HSE06 hybrid DFT gives K4ThO4 (No. 12) a theoretical smallest direct gap of 2.74 eV.